DFT results

hydrogen interstitial defect in a-Ga-Zn-O, Ga/Zn = 1/1, sample #4, 162 atoms by DD-PBE0 + transition-state theory with r²SCAN prefactors (remark: a learned potential made the glass; the activation energy is too high, to judge by measurements) => activation energy of the defect's diffusivity (charge +1, 100 to 400 °C) 1.15 eV
interstitial H in amorphous In-Ga-Sn-Zn oxide (In:Ga:Sn:Zn = 2:1:1:2), 145-atom sample no. 1 by HISS + transition-state theory with r²SCAN prefactors (remark: a learned potential made the glass; the activation energy is too high, to judge by measurements on In-Ga-Zn oxides) => activation energy of the defect's diffusivity (charge +1, 100 to 400 °C) 1.52 eV, log10 of the diffusivity's Arrhenius prefactor in cm²/s (charge +1, 100 to 400 °C) -1.0
interstitial H in amorphous In-Ga-Mg-O with an In:Ga:Mg atomic ratio of 1:1:1, sample #6, 154 atoms by r²SCAN + transition-state theory (remark: a learned potential made the glass; the activation energy is too high, to judge by measurements on In-Ga-Zn oxides) => activation energy of the defect's diffusivity (charge +1, 100 to 400 °C) 1.26 eV, log10 of the diffusivity's Arrhenius prefactor in cm²/s (charge +1, 100 to 400 °C) -1.2
interstitial H in amorphous SnO2, mean over samples by r²SCAN + transition-state theory (remark: a learned potential made the glass; the activation energy is too high, to judge by measurements on In-Ga-Zn oxides) => activation energy of the defect's diffusivity (charge +1, 100 to 400 °C) 1.21 eV
hydrogen interstitial defect in a-In-W-O, In/W = 5/1, sample #6, 165 atoms by DD-PBE0 + transition-state theory with r²SCAN prefactors (remark: a learned potential made the glass; the activation energy is too high, to judge by measurements on In-Ga-Zn oxides) => activation energy of the defect's diffusivity (charge +1, 100 to 400 °C) 1.49 eV, log10 of the diffusivity's Arrhenius prefactor in cm²/s (charge +1, 100 to 400 °C) 0.1
interstitial H in amorphous In-Sn-Zn-O with an In:Sn:Zn atomic ratio of 1:1:1, sample #1, 150 atoms by DD-PBE0 + transition-state theory with r²SCAN prefactors (remark: a learned potential made the glass; the activation energy is too high, to judge by measurements on In-Ga-Zn oxides) => activation energy of the defect's diffusivity (charge +1, 100 to 400 °C) 1.49 eV, log10 of the diffusivity's Arrhenius prefactor in cm²/s (charge +1, 100 to 400 °C) -1.6
interstitial H in amorphous In-Si-Zn oxide (In:Si:Zn = 3:1:2), mean over samples by DD-PBE0 + transition-state theory with r²SCAN prefactors (remark: a learned potential made the glass; the activation energy is too high, to judge by measurements on In-Ga-Zn oxides) => activation energy of the defect's diffusivity (charge +1, 100 to 400 °C) 1.18 eV
interstitial H in amorphous In-Sn-Zn oxide (In:Sn:Zn = 4:1:1), 150-atom sample no. 1 by r²SCAN + transition-state theory (remark: a learned potential made the glass; the activation energy is too high, to judge by measurements on In-Ga-Zn oxides) => activation energy of the defect's diffusivity (charge +1, 100 to 400 °C) 0.98 eV, log10 of the diffusivity's Arrhenius prefactor in cm²/s (charge +1, 100 to 400 °C) -1.7
interstitial H in amorphous In-Sn-Zn-O with an In:Sn:Zn atomic ratio of 3:1:2, sample #5, 145 atoms by DD-PBE0 + transition-state theory with r²SCAN prefactors (remark: a learned potential made the glass; the activation energy is too high, to judge by measurements on In-Ga-Zn oxides) => activation energy of the defect's diffusivity (charge +1, 100 to 400 °C) 1.10 eV, log10 of the diffusivity's Arrhenius prefactor in cm²/s (charge +1, 100 to 400 °C) -2.8